DFT results

NiNb3 in Pm-3n, Cu atom occupying a Ni lattice site, 1/8 substitution / DFT (r2SCAN) / a 5.074 Å / average distance from the impurity site to the 12 nearest atoms 2.845 Å / volumetric strain based on volume per atom 0.240 %